{"compound": "MnP-type nickel monogermanide(100)", "system": "13.5 Å slab", "method": "SevenNet-0 (machine-learned potential)", "surface energy [J/m2]": 1.36}
{"compound": "rhombohedral Sb", "space_group": "R-3m", "system": "(10-11) surface, 3.6 Å film", "method": "optB86b-vdW", "electron affinity (EA) [eV]": 4.81}
{"compound": "YScInN3", "space_group": "P3m1", "method": "PET-OMAD-S+D3(BJ) (machine-learned potential)", "lowest optical phonon frequency at Γ (imaginary shown as negative) [cm^-1]": 112.0}
{"compound": "InGa2P3", "space_group": "Cm", "method": "r2SCAN", "average distance between P and its 4 nearest neighbours [Å]": 2.425}
{"compound": "Zn4SSeTe2", "space_group": "Amm2", "method": "PET-OMat-S (machine-learned potential)", "bulk modulus B [GPa]": 51}
{"compound": "TiTa2NbC4", "space_group": "R3m", "system": "neutral Nb-on-Ta antisite (site 2 of 2), 32-atom supercell, referenced to the pure elements", "method": "PBE", "E_form [eV]": 0.13}
{"compound": "ThRhAl(10-10)", "space_group": "P-62m", "system": "6.1 Å slab", "method": "PBEsol", "E_vac − EF [eV]": 2.95}
{"compound": "TiTaRu2", "space_group": "P4/mmm", "system": "(110) surface, 6.5 Å film", "method": "AM05", "remark": "doubtful: it includes the strain energy of another functional's geometry", "surface energy [J/m2]": 2.74}
{"compound": "VSnH", "space_group": "P-6m2", "method": "PBEsol", "unit-cell parameter a [Å]": 3.237, "unit-cell parameter c [Å]": 4.078, "ρ [g/cm^3]": 7.657, "mean nearest-neighbour (NN) spacing [Å]": 2.168, "average distance between Sn and its 12 nearest neighbours [Å]": 2.766}
{"compound": "SnGe3", "space_group": "P3m1", "method": "LDA", "density of states within about 0.4 eV of the Fermi energy [states/eV per atom]": 0.115}
{"compound": "CdZnIn4O8", "space_group": "F-43m", "system": "neutral native In interstitial, 28-atom supercell, referenced to the pure elements", "method": "rSCAN", "remark": "doubtful: it includes the strain energy of another functional's geometry", "E_form [eV]": 4.29}
{"compound": "TiVC2", "space_group": "P4/mmm", "method": "PBEsol", "unit-cell parameter a [Å]": 2.975, "unit-cell parameter c [Å]": 4.189}
{"compound": "W2MoS6", "system": "neutral Mo-on-W antisite (site 1 of 2) in a sheet, 27-atom supercell, referenced to the pure elements", "method": "LDA", "E_form [eV]": -0.18}
{"compound": "Zr6CN3", "space_group": "R3", "system": "neutral C-on-N antisite (site 3 of 3), 30-atom cell", "method": "PBE", "density of states within about 0.4 eV of the Fermi energy [states/eV per atom]": 0.576}
{"compound": "SnSi5(11-20)", "space_group": "P3m1", "system": "7.9 Å slab, dangling bonds saturated with H", "method": "HSEsol", "E_vac − E_VBM [eV]": 5.12}
{"compound": "In4TeSeS2", "space_group": "Cm", "method": "PBE+D3(BJ)", "average volume per atom [A^3/atom]": 29.5}
{"compound": "yttrium monoaluminate", "system": "(11-20)-oriented film, ca. 8 Å thick, in the ordered crystal's own setting, outermost O sites occupied by Se", "method": "PBE", "calculated direct band gap [eV]": 2.694}
{"compound": "ScInN2", "space_group": "R-3m", "method": "PBEsol", "unit-cell parameter a [Å]": 3.249, "unit-cell parameter c [Å]": 15.55, "ρ [g/cm^3]": 6.582, "mean nearest-neighbour (NN) spacing [Å]": 2.261, "minimum distance between any two atoms [Å]": 2.241}
{"compound": "PdNiSi2", "space_group": "Pmc21", "method": "PBEsol", "average volume per atom [A^3/atom]": 13.2}
{"compound": "BaSnHfZrO6", "space_group": "Fmm2", "method": "PBEsol", "enthalpy of formation [eV atom⁻¹]": -3.00}
{"compound": "Pt2Al3(10-10)", "space_group": "P-3m1", "system": "7.3 Å slab", "method": "PBE", "E_vac − EF [eV]": 4.60}
{"compound": "Na4SeS", "space_group": "P4/mmm", "method": "MACE-MPA-0+D3(BJ) (machine-learned potential)", "mixing enthalpy with respect to Fm-3m Na2S and Fm-3m Na2Se [meV per atom]": 5.265}
{"compound": "alpha-cristobalite silicon(IV) oxide(100)", "space_group": "P41212", "system": "12.7 Å slab", "method": "revTPSS", "remark": "doubtful: it includes the strain energy of another functional's geometry", "surface energy [J/m2]": 1.99, "experimental value": "SiO2 (phase not stated): mean surface energy = 0.287 J/m² (surface free energy in vacuo)"}
{"compound": "HfZrTi2Ge4Si4", "space_group": "C2", "method": "PBEsol", "density of states within about 0.4 eV of the Fermi energy [states/eV per atom]": 0.353}
{"compound": "VNbO4", "space_group": "Imm2", "method": "PBE", "largest local spin magnetic moment μ_spin [μ_B]": 1.604}
{"compound": "tantalum monoarsenide(11-20)", "space_group": "P-6m2", "system": "6.8 Å slab", "method": "PET-OMat-S (machine-learned potential)", "surface energy [J/m2]": 1.78}
{"compound": "Sn3SiO8", "space_group": "Immm", "method": "mBJ", "hole effective mass mh* harmonically averaged over directions [m_e]": 1.732}
{"compound": "RuCu2Al6(10-10)", "space_group": "P-3m1", "system": "14.1 Å slab", "method": "r2SCAN", "remark": "doubtful: it includes the strain energy of another functional's geometry", "surface energy [J/m2]": 1.65}
{"compound": "RuNiAl2", "space_group": "P4/mmm", "method": "PBE", "elastic modulus C13 [GPa]": 113.5, "elastic modulus C33 [GPa]": 310.1, "elastic modulus C44 [GPa]": 107.1}
{"compound": "pyrite-type zinc diselenide(110)", "space_group": "Pa-3", "system": "6.7 Å slab", "method": "LDA", "remark": "doubtful: it includes the strain energy of another functional's geometry", "surface energy [J/m2]": 0.59}
{"compound": "Ga4Se3S", "space_group": "P3m1", "system": "Hg substitutional on Ga (site 1 of 4), on 1 of 16 sublattice sites", "method": "PBE+D3(BJ)", "unit-cell parameter a [Å]": 3.767, "unit-cell parameter c [Å]": 15.66, "average nearest-neighbor distance at the 4-coordinate dopant site [Å]": 2.570, "relative variation of the volume per atom [%]": -0.090}
{"compound": "NaCdGa2", "space_group": "Fm-3m", "method": "r²SCAN+D4", "enthalpy of formation [eV atom⁻¹]": 0.03}